Computed values

r²SCAN+rVV10 run on trigonal Sb₆Te₂Se (P-3m1, no. 164), temperature: 300 (remark: without scattering by electrons; metallic, and in good metals electrons carry most of the heat; the lattice part leaves out scattering by electrons, so may be too high) finished: lattice thermal conductivity along the most conductive direction at room temperature (dispersion-corrected r2SCAN) = 5.4 W/m·K, isotropic average of the lattice thermal conductivity tensor at room temperature without isotopic disorder (phonon Boltzmann equation, r2SCAN meta-GGA) = 3.77 W/m·K, lattice thermal conductivity along the a axis at room temperature from the Boltzmann transport equation with r2SCAN = 5.40 W/m·K, r2SCAN lattice thermal conductivity κ_L in the b direction at room temperature from the phonon Boltzmann equation = 5.40 W/m·K, κ_ph ∥ c (300 K, BTE, r2SCAN) = 0.37 W/m·K
r2SCAN run on (102) tetragonal Ag₂InBTe₄ surface (I-4, no. 82) finished: surface energy = 0.27 J/m²
r2SCAN run on hexagonal Zr₅RuSb₃ (P6₃/mcm, no. 193) finished: density = 7.98 g cm⁻³, energy relative to competing phases = 82 meV per atom, cohesive energy = 5.43 eV per atom, electronic DOS g(E_F) = 0.94 per eV per atom
PBEsol run on monoclinic TiV₄C₄ (C2/m, no. 12) finished: bulk modulus = 240 GPa
r2SCAN run on MgTa2Se4 (Pnnm) finished: bulk modulus = 82 GPa
r²SCAN with the gap of HSE06, with independent particles run on trigonal Li₂Ti₄O₉ (P3c1, no. 158) finished: k_film(365 nm) = 0.00, film n at 365 nm = 2.51
HSE06 run on orthorhombic Cu₂ZnBSe₃Cl (Pmn2₁, no. 31) finished: atomic volume = 20.4 Å³ per atom
HSE06 run on orthorhombic K₃GaI₆ (Cmc2₁, no. 36) finished: theoretical band gap = 2.86 eV